Computed values

hexagonal YFe₃Si₂ (P6/mmm)
functional: DFT (r2SCAN)
worst-axis ρ0λ: 53.1 ×10⁻¹⁶ Ω m²

orthorhombic Ca₈Pd₃Pt₂ (Cmmm)
functional: DFT (r2SCAN)
worst-axis ρ0λ: 41.5 ×10⁻¹⁶ Ω m²

tetragonal La₂MgAg₃Sn₄ (P-4m2)
functional: DFT (r2SCAN)
worst-axis ρ0λ: 103 ×10⁻¹⁶ Ω m²

orthorhombic NiIrO₄ (Cmmm)
functional: r²SCAN+U
worst-axis ρ0λ: 101 ×10⁻¹⁶ Ω m²

orthorhombic Mg₂Rh₃Sb (Cmmm)
functional: DFT (r2SCAN)
worst-axis ρ0λ: 37.1 ×10⁻¹⁶ Ω m²

MgZnAl (P-62m)
functional: DFT (r2SCAN)
worst-axis ρ0λ: 11.4 ×10⁻¹⁶ Ω m²

TmCoSn (Pnma)
functional: DFT (r2SCAN)
worst-axis ρ0λ: 41.9 ×10⁻¹⁶ Ω m²

Ba6AsSe2Cl3 (C2/m)
functional: r²SCAN+rVV10
worst-axis ρ0λ: 30.5 ×10⁻¹⁶ Ω m²

hexagonal Nb₂Fe₃Ga (P6₃/mmc)
functional: DFT (r2SCAN)
worst-axis ρ0λ: 19.8 ×10⁻¹⁶ Ω m²

Pd3PtIn (P-1)
functional: DFT (r2SCAN)
worst-axis ρ0λ: 16.7 ×10⁻¹⁶ Ω m²

B8 AlAs
functional: DFT (r2SCAN)
worst-axis ρ0λ: 37.3 ×10⁻¹⁶ Ω m²

tetragonal Ti₄MoFe₃ (P4/mmm)
functional: DFT (r2SCAN)
worst-axis ρ0λ: 31.3 ×10⁻¹⁶ Ω m²

LaTcRhSi2 (I-4m2)
functional: DFT (r2SCAN)
worst-axis ρ0λ: 26.8 ×10⁻¹⁶ Ω m²

Y7Pd2Te2 (Imm2)
functional: DFT (r2SCAN)
worst-axis ρ0λ: 97.2 ×10⁻¹⁶ Ω m²
current spin polarisation P: 20 %

hexagonal Mg₃Rh₃Ga₂B (P-62m)
functional: DFT (r2SCAN)
worst-axis ρ0λ: 34.4 ×10⁻¹⁶ Ω m²

orthorhombic ZrAt₂Cl (Cmcm)
functional: r²SCAN+rVV10
worst-axis ρ0λ: 321 ×10⁻¹⁶ Ω m²

hexagonal VRhAs (P-62m)
functional: DFT (r2SCAN)
worst-axis ρ0λ: 444 ×10⁻¹⁶ Ω m²

tetragonal Y₂Pd₁₄B₅ (I4₁/amd)
functional: DFT (r2SCAN)
worst-axis ρ0λ: 49.9 ×10⁻¹⁶ Ω m²

hexagonal UCoAl₄ (P-62m)
functional: DFT (r2SCAN)
worst-axis ρ0λ: 47.4 ×10⁻¹⁶ Ω m²

rhombohedral Ba₆IrCu (R-3)
functional: DFT (r2SCAN)
worst-axis ρ0λ: 52.0 ×10⁻¹⁶ Ω m²
current spin polarisation P: 0.0 %

Sr2Ag2Sn3 (C2/m)
functional: DFT (r2SCAN)
worst-axis ρ0λ: 23.9 ×10⁻¹⁶ Ω m²

LaAuZn11 (C2/m)
functional: DFT (r2SCAN)
worst-axis ρ0λ: 21.3 ×10⁻¹⁶ Ω m²

monoclinic Zr₃Ni₂Pd₂Sb₄ (Pm)
functional: DFT (r2SCAN)
worst-axis ρ0λ: 123 ×10⁻¹⁶ Ω m²

Ti4ZnSn (Pmmn)
functional: DFT (r2SCAN)
worst-axis ρ0λ: 74.9 ×10⁻¹⁶ Ω m²

AlTi4N2S (P-6m2)
functional: DFT (r2SCAN)
worst-axis ρ0λ: 28.3 ×10⁻¹⁶ Ω m²

orthorhombic La₂InBi₅ (Cmmm)
functional: r²SCAN+rVV10
worst-axis ρ0λ: 19.5 ×10⁻¹⁶ Ω m²

trigonal Ca₂Au₆Ga (P-3m1)
functional: DFT (r2SCAN)
worst-axis ρ0λ: 19.2 ×10⁻¹⁶ Ω m²

monoclinic Pd₈BAs₂ (C2/m)
functional: DFT (r2SCAN)
worst-axis ρ0λ: 21.5 ×10⁻¹⁶ Ω m²

tetragonal BaPdIn₆ (P4/mmm)
functional: DFT (r2SCAN)
worst-axis ρ0λ: 39.8 ×10⁻¹⁶ Ω m²

triclinic Mg₄In₅Bi₂ (P-1)
functional: DFT (r2SCAN)
worst-axis ρ0λ: 22.8 ×10⁻¹⁶ Ω m²

tetragonal Ni₂Pd₅Cu (I4/mmm)
functional: DFT (r2SCAN)
worst-axis ρ0λ: 13.1 ×10⁻¹⁶ Ω m²

tetragonal Ti₅MoAl₂ (I4/mmm)
functional: DFT (r2SCAN)
worst-axis ρ0λ: 28.0 ×10⁻¹⁶ Ω m²